First-principles data

| crystal | symmetry | system | functional | remark | result |
|---|---|---|---|---|---|
| trigonal SnGe2SeTe2 | No. 164 | - | PET-MAD-S 1.6 (machine-learned potential) | - | lowest zone-center optical phonon frequency (negative if imaginary) -91.93 1/cm |
| cubic calcium molybdenum fluoride CaMoF6 | No. 225 | - | PET-OMat-S (machine-learned potential) | - | lowest zone-center optical phonon frequency (negative if imaginary) 34.72 1/cm |
| tetragonal Pt-Co-Al compound Pt4Co4Al | No. 139 | - | DFT-LDA | - | lowest zone-center optical phonon frequency (negative if imaginary) 97.56 1/cm |
| triclinic AlPS2Se2 | No. 1 | - | r2SCAN meta-GGA | - | lowest zone-center optical phonon frequency (negative if imaginary) 76.15 1/cm; direction-averaged optical dielectric constant 5.279; static refractive index n(0) averaged over directions 2.298 |
| rhombohedral Zn6S3Se2Te | No. 160 | - | PET-OMat-S (machine-learned potential) | - | lowest zone-center optical phonon frequency (negative if imaginary) 30.69 1/cm |
| trigonal Hf-Mn-Co compound Hf3MnCo2 | No. 164 | - | PET-OMat-S (machine-learned potential) | - | lowest zone-center optical phonon frequency (negative if imaginary) 75.42 1/cm |
| Ti2Co2In | P4/mbm | - | MACE-MPA-0 (machine-learned potential) | - | lowest zone-center optical phonon frequency (negative if imaginary) 89.65 1/cm |
| monoclinic C8H4N2S2 | No. 14 | at 2 GPa | rVV10 | - | lowest zone-center optical phonon frequency (negative if imaginary) 45.11 1/cm |
| tetragonal VBPO | No. 129 | - | SevenNet-0 (machine-learned potential) | doubtful: it relaxed to a cell whose proportions differ from the given one's by over 8% | lowest zone-center optical phonon frequency (negative if imaginary) -148.0 1/cm |
| orthorhombic Zn2BeSeTe2 | No. 44 | - | SevenNet-0+D3(BJ) (machine-learned potential) | - | lowest zone-center optical phonon frequency (negative if imaginary) 44.44 1/cm |
| tetragonal Y-Hf-Au compound Y4HfAu5 | No. 123 | - | MACE-MPA-0 (machine-learned potential) | - | lowest zone-center optical phonon frequency (negative if imaginary) 27.55 1/cm |
| MgCdMo2O8 | P2 | - | PET-OMat-S (machine-learned potential) | - | lowest zone-center optical phonon frequency (negative if imaginary) 80.92 1/cm |